Calculated properties

Zn3In (Pm-3m) was studied in PET-OMat-S (machine-learned potential), where its lowest optical phonon at the zone centre (negative if imaginary) equals 22.51 cm⁻¹.